Calculated properties

Q: What does PBEsol give for Nb2TaMo5W (space group Cm)?
A: The electronic density of states near the Fermi level (within about 0.4 eV) is 0.518 states/eV per atom and the enthalpy of mixing ΔH_mix from the C2/m end members Nb2TaW6 and Nb2TaMo6 is -3.735 meV per atom.

Q: What does LDA give for TiMo2Si5Ge (space group C2) (remark: doubtful: it includes the strain energy of another functional's geometry)?
A: The formation energy is -0.5 eV/atom.

Task: estimate the r2SCAN result for Nb_Ta (site 1 of 2) in Ta2MoSi2C5 (space group P3m1) (25% Nb substitution).
Answer: unit-cell parameter a 3.215 Å, length of lattice vector c 13.80 Å, avg. dopant–NN distance (4 neighbors) 2.109 Å and ΔV/V (per-atom volumes) 0.089 %

Task: estimate the SCAN result for neutral v_Ge (site 4 of 5) in Ge5Si11 (space group Cm) (germanium-rich, 32 atoms/cell) (remark: doubtful: it includes the strain energy of another functional's geometry).
Answer: formation energy 3.1 eV

Q: What does PBEsol give for Fe_Ru in Ca2La2Ru (space group P2/m) (substitution level 1/6)?
A: The energy of substitution is 0.8 eV.

Q: What does HSE06 give for the (110) surface of TiMoC (space group I41md) (7.5 Å film)?
A: The electronic density of states near the Fermi level (within about 0.2 eV) is 0.279 states/eV per atom.

Task: estimate the PBEsol result for Ca2MnPd3As4 (space group P-4m2).
Answer: electronic density of states near the Fermi level (within about 0.4 eV) 0.430 states/eV per atom, near-E_F spin polarization 2.67 % and highest spin moment of any atom 3.400 Bohr magnetons

Task: estimate the MVS result for LaYZnAl (space group F-43m).
Answer: electronic density of states near the Fermi level (within about 0.4 eV) 0.582 states/eV per atom

Q: What does HSE06 give for A15 Nb3Al?
A: The electronic density of states near the Fermi level (within about 0.4 eV) is 1.027 states/eV per atom.

Q: What does PBEsol give for Pb_As (next to 6 Hf) in Hf3ZrBi2As2 (space group P3m1) (substitution level 1/8)?
A: The electronic density of states near the Fermi level (within about 0.4 eV) is 0.363 states/eV per atom.

Q: What does PBEsol give for YMnVSi2(100) surface (space group I-4m2) (thickness t = 7.6 Å) (remark: doubtful)?
A: The computed band gap is 0.0 eV.

Task: estimate the MACE-MPA-0 (machine-learned potential) result for La2Lu4IrTe2 (space group Amm2).
Answer: Debye characteristic temperature from elastic data 176.1 K

Task: estimate the SevenNet-l3i5 (machine-learned potential) result for In_Mn in Heusler MnCo2Sn (substitution level 1/8).
Answer: energy of substitution 1.5 eV

Task: estimate the HSE06 result for Sc5Pt4Zn (space group P4/mmm).
Answer: computed band gap 0.0 eV

Q: What does r2SCAN give for the (11-20) surface of Rb2KAt3 (space group P-3m1) (7.8 Å film)?
A: The valence band maximum below the vacuum level is 5.1 eV.

Task: estimate the LDA result for neutral v_As (site 1 of 3) in Ga3PAs2 (space group C222) (pure-element reservoirs, 24-atom supercell) (remark: doubtful: it includes the strain energy of another functional's geometry).
Answer: formation energy 3.2 eV